First-principles data

rhombohedral PbHgO₃ in R3̄, (112̄0) surface, film thickness 5.8 Å by MS1 (remark: doubtful: it includes the strain energy of another functional's geometry) → surface formation energy 0.40 J/m²